Compound  Symmetry  System  Method  ²⁵Mg quadrupolar coupling constant CQ [MHz]  net spin within the atom's Voronoi cell [electrons]
MgO  Fm-3m  S on O's site, charge +1, spin 1/2, about D2h symmetry, nucleus: Mg with 6 O at 2.07 to 2.18 Å, 4.73 Å from the atom with the most spin, mean of 4 alike  DD-PBE0 on HSE06 geometries  2.22  0.001